Calculated properties

U4Te3O4 [I4/mmm], N substituting for O, 25% N
functional: GGA-PBEsol
cell parameter a: 3.902 Å
c-axis length: 27.13 Å
⟨dNN⟩ (dopant site, 4-fold coordination): 2.272 Å
atomic volume change ΔΩ/Ω0: -0.575 %

Nb3Se4 [P63/m, #176]
functional: r²SCAN
cell parameter a: 10.11 Å
c-axis length: 3.475 Å
volumetric mass density: 6.418 g/cm³
average nearest-neighbor distance: 2.608 Å
separation of the closest pair of atoms: 2.588 Å
experiment: a = 10.012, c = 3.471 Å (Nb3Te4 type)

Ga6N5As [Cm]
functional: r²SCAN
cell parameter a: 17.36 Å
length of lattice vector b: 3.302 Å
c-axis length: 5.410 Å

In2AlNP2 [P1], S substituting for N (next to 4 In), 1 in 4
functional: r²SCAN
cell parameter a: 3.945 Å
length of lattice vector b: 6.763 Å
c-axis length: 10.33 Å
⟨dNN⟩ (dopant site, 4-fold coordination): 2.615 Å
atomic volume change ΔΩ/Ω0: 4.843 %

MgZnSiO4 [Cm], Ga substituting for Si (site 1 of 2), 1 in 4
functional: r²SCAN
cell parameter a: 10.25 Å
length of lattice vector b: 6.001 Å
c-axis length: 7.066 Å
⟨dNN⟩ (dopant site, 4-fold coordination): 1.864 Å
atomic volume change ΔΩ/Ω0: 2.552 %

CrMo2N4Ru [P3m1, #156]
functional: r²SCAN
cell parameter a: 2.806 Å
c-axis length: 11.10 Å
volumetric mass density: 8.799 g/cm³
average nearest-neighbor distance: 2.087 Å
separation of the closest pair of atoms: 2.040 Å

Au7GaSb2Sn2 [I4/mmm, #139]
functional: r²SCAN
cell parameter a: 4.100 Å
c-axis length: 32.40 Å

Rb2TlBr3 [Immm]
functional: HSE
cell parameter a: 4.880 Å
length of lattice vector b: 6.888 Å
c-axis length: 14.63 Å
volumetric mass density: 4.154 g/cm³
average nearest-neighbor distance: 3.425 Å
separation of the closest pair of atoms: 3.405 Å

MgO6V2 [C2/c, #15], indium at the magnesium position, 1 in 4
functional: r²SCAN
cell parameter a: 10.07 Å
length of lattice vector b: 9.075 Å
c-axis length: 5.801 Å
⟨dNN⟩ (dopant site, 6-fold coordination): 2.158 Å
atomic volume change ΔΩ/Ω0: 2.074 %

AlCu2InTe4 [I-4, #82]
functional: r²SCAN
cell parameter a: 6.135 Å
c-axis length: 12.25 Å

FeTi2V [P4/mmm, #123], tantalum at the vanadium position, 1 in 8
functional: r²SCAN
cell parameter a: 2.950 Å
c-axis length: 6.466 Å
⟨dNN⟩ (dopant site, 14-fold coordination): 2.882 Å
atomic volume change ΔΩ/Ω0: 1.175 %

B2Fe5Si [Fmmm, #69], lead at the iron position (4-fold site), 1 in 20
functional: GGA-PBEsol
cell parameter a: 7.835 Å
length of lattice vector b: 7.792 Å
c-axis length: 10.22 Å
⟨dNN⟩ (dopant site, 4-fold coordination): 2.398 Å
atomic volume change ΔΩ/Ω0: 4.348 %

SrCuO2 [Cmcm], S substituting for O (3-fold site), 1 in 16
functional: r²SCAN
cell parameter a: 3.631 Å
length of lattice vector b: 16.24 Å
c-axis length: 4.021 Å
⟨dNN⟩ (dopant site, 3-fold coordination): 2.108 Å
atomic volume change ΔΩ/Ω0: 3.992 %

CoMgZn11 [P-1, #2]
functional: r²SCAN
cell parameter a: 5.032 Å
length of lattice vector b: 6.409 Å
c-axis length: 6.755 Å

In2Ga3Al2P7 [R3m], Tl substituting for In (site 1 of 2), 25% Tl
functional: HSE
cell parameter a: 3.958 Å
c-axis length: 68.04 Å
⟨dNN⟩ (dopant site, 4-fold coordination): 2.531 Å
atomic volume change ΔΩ/Ω0: 0.395 %

TiSi2-type Al2Ru, manganese at the ruthenium position, 12.5% Mn
functional: r²SCAN
cell parameter a: 4.701 Å
length of lattice vector b: 7.984 Å
c-axis length: 8.783 Å
⟨dNN⟩ (dopant site, 10-fold coordination): 2.637 Å
atomic volume change ΔΩ/Ω0: -0.054 %